clean c(4×4)β-reconstructed AlAs(001) surface, reaction PH3(g) → PH2* + H* (dissociative adsorption) at the two atoms of one dimer (bare As and bare As), middle dimer of its block, 1.28 nm² cell
functional: r2SCAN+rVV10
saddle-point distance R(P···As) of the bond formed in the reaction: 2.55 Å
saddle-point distance R(H···As) of the bond formed in the reaction: 1.66 Å
TS bond length of the scissile P-H bond: 1.90 Å
lower bound on the imaginary barrier frequency ω‡: 742 cm^-1